{"compound": "Rb10O3Br4", "space_group": "#139", "method": "r2SCAN+rVV10", "electron band mass [m₀]": 0.39}
{"compound": "Ba3NdInS6", "space_group": "R-3c", "method": "r2SCAN+rVV10", "electron band mass [m₀]": 0.60}